Ti₆PtSb₂ (P6̄2m); r²SCAN (remark: metallic, and in good metals electrons carry most of the heat); bulk over shear modulus 2.08; longitudinal sound speed 5.44 km/s; transverse sound speed 2.95 km/s; mean sound speed 3.29 km/s; Debye temperature 373 K; minimum lattice thermal conductivity 0.92 W/(m K)
Ni5SnO4(BO3)2 (Pnma); r²SCAN+U; net moment 0.0 μB/atom
La₄BiSeS₂ (P2/m); r²SCAN+rVV10; band centre from the Fermi level (filled shells, Bi 6p) -2.24 eV; electrons per atom (filled shells, Se 4p) 4.5; band centre from the Fermi level (filled shells, Se 4p) -4.05 eV; electrons per atom (filled shells, S 3p) 4.5; band centre from the Fermi level (filled shells, S 3p) -4.65 eV
YPdAl₂ (Cmcm); r²SCAN; interband ε2 (3 eV) 9.0; interband ε2 (5 eV) 8.8